HSE06-D3(BJ)//r2SCAN+rVV10 predicts that the vacancy left by removing a top Mg atom (originally bonded to 5 F) and 2 F on (110) facet of MgF2 (surface unit cell of 1.58 nm²) (remark: not checked against measurements) has a change in energy once the other metal atoms can change sites of -0.99 eV.